Simulation summary

compound; space group; theory; result
YSiBO5; #152; r2SCAN meta-GGA; bulk modulus 159 GPa
YTiGe; I4/mmm; r2SCAN meta-GGA; calculated band gap 0.00 eV
Ag6InGa12; R-3m; r2SCAN meta-GGA; "field gradient Vzz (Ag) 2.50 ×10²¹ V/m²; field gradient's asymmetry (Ag) 0.58; field gradient Vzz (In) -8.63 ×10²¹ V/m²; field gradient's asymmetry (In) 0.00; quadrupole coupling size (In) 161 MHz; highest NQR line (In) 26.9 MHz"
Fr2SeI4; I4/mmm; r2SCAN+rVV10; "hole mass (in the ab plane) 4.8 m_e; hole mass (along c) 30 m_e"
Ra2LaNbO6; #12; r2SCAN + SOC; r2SCAN gap with the coupling 3.50 eV
TlBaPSe4; P21/m; r2SCAN+rVV10; energy of formation -0.96 eV per atom
KSr2SbCl8; #10; r2SCAN+rVV10; "field gradient Vzz (K) 1.93 ×10²¹ V/m²; field gradient's asymmetry (K) 0.84; quadrupole coupling size (K) 2.81 MHz; highest NQR line (K) 1.56 MHz; field gradient Vzz (Sr) 3.08 ×10²¹ V/m²; field gradient's asymmetry (Sr) 0.86"
BaAg2BiP; #129; r2SCAN+rVV10; "mean Bader charge (Ba) 1.33 e; mean Bader charge (Ag) -0.10 e; mean Bader charge (Bi) -0.21 e; mean Bader charge (P) -0.92 e"
La3PdPt2In3; #189; r2SCAN meta-GGA; "states at the Fermi level per eV per atom of its element (La 5d) 0.94; states at the Fermi level per eV per atom of its element (La 4f) 0.14; states at the Fermi level per eV per atom of its element (Pd 4d) 0.30; states at the Fermi level per eV per atom of its element (Pt 5d) 0.20; states at the Fermi level per eV per atom of its element (In 5s) 0.049; states at the Fermi level per eV per atom of its element (In 5p) 0.91"
Hf4ZnGaN2; P-6m2; r2SCAN meta-GGA; "elastic constant (C11) 307 GPa; elastic constant (C12) 83.2 GPa; elastic constant (C13) 107 GPa; elastic constant (C33) 258 GPa; elastic constant (C44) 113 GPa"
V3Rh3Pt2; #47; r2SCAN meta-GGA; "elastic constant (C11) 397 GPa; elastic constant (C12) 159 GPa; elastic constant (C13) 152 GPa; elastic constant (C22) 333 GPa; elastic constant (C23) 164 GPa; elastic constant (C33) 319 GPa"
Mg6Sn2N; #225; r2SCAN meta-GGA; "electrons per atom (filled shells, Sn 5s) 1.8; band centre from the Fermi level (filled shells, Sn 5s) -7.36 eV; electrons per atom (filled shells, Sn 5p) 4.3; band centre from the Fermi level (filled shells, Sn 5p) -2.31 eV; electrons per atom (filled shells, N 2p) 5.0; band centre from the Fermi level (filled shells, N 2p) -3.75 eV"
AgAu12Al6; #148; r2SCAN meta-GGA; "electrons per atom (filled shells, Ag 4d) 9.9; band centre from the Fermi level (filled shells, Ag 4d) -4.32 eV; electrons per atom (filled shells, Au 5d) 9.7; band centre from the Fermi level (filled shells, Au 5d) -5.08 eV; electrons per atom (filled shells, Al 3p) 2.4; band centre from the Fermi level (filled shells, Al 3p) -4.45 eV"
CaYCu4; Immm; r2SCAN meta-GGA; "states at the Fermi level per eV per atom of its element (Ca 3d) 0.44; states at the Fermi level per eV per atom of its element (Y 4d) 1.12; states at the Fermi level per eV per atom of its element (Cu 3d) 0.075"
Mn2Pt9Ag; #123; r2SCAN + SOC; "magnetic anisotropy constant -1.41 MJ/m³; magnetic anisotropy energy -0.80 meV per magnetic atom"
SrGeV2O8; #147; r2SCAN shifted to the HSE06 gap; "refractive index at 589 nm (across c) 1.99; refractive index at 589 nm (along c) 2.05"